First-principles data

compound & symmetry & case & method & result \\
\hline
HfTaNb2N4 & P3m1 & Ta_Hf^0 center, 32 atoms per supercell & r²SCAN+rVV10 & mean density of states in a window of roughly ±0.4 eV centred on E_F 0.247 states/eV per atom \\
Hf3AlN & Cmcm & - & PBEsol & mean density of states in a window of roughly ±0.4 eV centred on E_F 0.498 states/eV per atom \\
AuPd3In & Cm & - & LAK & mean density of states in a window of roughly ±0.4 eV centred on E_F 0.502 states/eV per atom \\
delta3-molybdenum mononitride & - & Cl_N center (site 2 of 2), sublattice concentration 1/16 & LDA & mean density of states in a window of roughly ±0.4 eV centred on E_F 0.435 states/eV per atom \\
RhIrO4 & Cmmm & N_i^0 center, 24 atoms per supercell & r2SCAN & mean density of states in a window of roughly ±0.4 eV centred on E_F 0.449 states/eV per atom \\
V3Co2NiSi3 & P3m1 & Zn_Ni center, sublattice concentration 1/4 & PBE & mean density of states in a window of roughly ±0.4 eV centred on E_F 0.558 states/eV per atom; spin polarization near the Fermi level 19.13 %; total magnetic moment per cell 5.774 μ_B; largest single-site spin moment (m_max) 0.998 μ_B \\
Ga2Al2PSb3 & R3m & - & PBEsol & mean density of states in a window of roughly ±0.4 eV centred on E_F 0.055 states/eV per atom \\
Ga3NPAs & P3m1 & Sn_As center, sublattice concentration 1/4 & PBEsol & mean density of states in a window of roughly ±0.4 eV centred on E_F 0.138 states/eV per atom \\